Simulation summary

[r2SCAN] RbLiHfF6 (P-31c): electron DOS effective mass = 0.62 m₀, conduction-band effective DOS at 300 K = 1.2e+19 cm⁻³, splitting between the lowest and second-lowest conduction bands = 0.40 eV, mh* = 21 m₀, density-of-states mass md* for holes = 26 m₀, effective density of states in the valence band at 300 K = 3.4e+21 cm⁻³
[r2SCAN+rVV10] RbNaBeI4 (P21/m): volume per atom = 36.8 Å³/atom
[r2SCAN shifted to the HSE06 gap] BaLaPuO6 (P-31c): E_onset (direct absorption, α = 1/μm) = 3.28 eV, computed absorption edge offset above Eg = 0.02 eV, E_onset (direct absorption, α = 10/μm) = 3.65 eV, α_direct at λ = 589 nm = 0.00 per μm, η_max of an ideal 0.5 μm thick solar cell (direct transitions only) = 2.3 %
[r2SCAN+U] KMn3AlO8 (Cm): average electron effective mass = 9.00 m₀
[r2SCAN] MgZn4O5 (P3m1): mean Bader charge on magnesium atoms = 1.73 e, mean Bader charge on zinc atoms = 1.28 e, mean Bader charge on oxygen atoms = -1.37 e
[r2SCAN] TiCo2Ni (P4/mmm): net magnetization = 0.46 T, spin polarization at the Fermi level = -88 %
[r2SCAN] NbWB3 (Cmcm): interband contribution to ε2 at 3 eV = 12, interband contribution to ε2 at 5 eV = 11
[r2SCAN shifted to the HSE06 gap] PmAgCr2O8 (I-4m2): ordinary refractive index at 589 nm = 2.32, refractive index nc at 589 nm = 2.45
[r2SCAN+rVV10] Al2SnSe4 (Cccm): valence-band separation Ev1 − Ev2 = 0.30 eV
[r2SCAN] Mg2Rh2Ga (P4/mbm): Rh 4d partial density of states at the Fermi level per eV per Rh atom = 0.27, Ga 4s partial density of states at the Fermi level per eV per Ga atom = 0.033, Ga 4p partial density of states at the Fermi level per eV per Ga atom = 0.24
[r2SCAN] PtCu15Zn4 (P4/mmm): 5d-projected electron count per Pt site in the occupied bands = 9.3, mean energy of the filled platinum 5d states measured from the Fermi level = -3.38 eV, 3d-projected electron count per Cu site in the occupied bands = 9.8, mean energy of the filled copper 3d states measured from the Fermi level = -3.10 eV, 3d-projected electron count per Zn site in the occupied bands = 10, mean energy of the filled zinc 3d states measured from the Fermi level = -7.69 eV
[r2SCAN] HfRh2 (Pnma): volume per atom = 15.8 Å³/atom
[r2SCAN] Ca3Si4P6 (P21/m): m*h,b = 0.39 m₀, m*h (∥ [10−1]) = 0.96 m₀, effective mass of holes in a direction inclined at 22° to [101] = 1.5 m₀
[r2SCAN] MnCr2TiSe6 (R3): net magnetization = 1.10 μ_B/atom
[r2SCAN] PdInSn3 (C2/m): distance between the nearest palladium and tin atoms = 2.72 Å, distance between the nearest palladium and indium atoms = 2.73 Å
[r2SCAN] RuPd7 (Fm-3m) (remark: metallic, and in good metals electrons carry most of the heat): bulk modulus divided by modulus of rigidity = 3.50, longitudinal acoustic velocity = 4.66 km s⁻¹, transverse speed of sound = 2.12 km s⁻¹, mean sound speed = 2.39 km s⁻¹, Debye temperature θD = 289 K, minimum lattice thermal conductivity = 0.82 W m-1 K-1
[r2SCAN+rVV10] α-TiNBr (Pmmn): absolute value of the nuclear quadrupole coupling constant of nitrogen = 0.230 MHz, frequency of the uppermost N NQR line = 0.198 MHz, Vzz at the Br nucleus = -13.4 ×10²¹ V/m², EFG asymmetry parameter η at the Br site = 0.04, absolute value of the nuclear quadrupole coupling constant of bromine = 100 MHz, frequency of the uppermost Br NQR line = 50.1 MHz
[r2SCAN] FeRu4ZnGa2 (P4/mmm): volume per atom = 13.3 Å³/atom
[r2SCAN] Ca2Ir4ZnAs3 (P-4m2): average Bader volume per Ca atom = 12.9 Å³, average Bader volume per Ir atom = 22.0 Å³, average Bader volume per Zn atom = 12.4 Å³, average Bader volume per As atom = 17.0 Å³
[r2SCAN] CaZn4Ge3 (P4/mmm): volume per atom = 18.6 Å³/atom
[r2SCAN+rVV10] Cs3Y3ThTe8 (R-3m): energy above hull (E_hull) = 2 meV per atom, E_coh per atom = 4.40 eV per atom, theoretical density = 5.13 g/cc, formation energy per atom including spin-orbit coupling = -1.616 eV per atom
[r2SCAN] Li3RhNp2Se6 (C2/m): volume per atom = 22.4 Å³/atom
[r2SCAN] RuS2 (Pnnm): stiffness matrix element C44 = 83.6 GPa, stiffness matrix element C55 = 146 GPa, stiffness matrix element C66 = 132 GPa
[r2SCAN shifted to the HSE06 gap] Tl2Ag2PdO6 (C2/m): refractive index (589 nm, 31° from c) = 2.56, refractive index for 589 nm light polarised at an angle of 30° to the a-axis = 2.84, RI at 589 nm (along b) = 2.88